Computed values

formula & case & method & remark & d(Br–Hf) [Å] & H···A hydrogen-bond length (accepted from O) [Å] & perpendicular height above the outermost heavy atom of the adsorbate-free substrate [Å] \\
\hline
α-cristobalite SiO$_2$(101) slab with single (Q3) silanols at a coverage of 4.9 nm⁻² & Br atom (in Br3Hf; bonded to Hf; accepting an H bond from O; one of 3 alike) of the adsorbed product of the step O-H* + HfBr4 → O-HfBr3* + HBr, adsorbed at a surface density of 0.61 × 10¹⁴ per cm² & r2SCAN+rVV10 & the product may have lower forms & 2.54 & 2.40 & 1.5 \\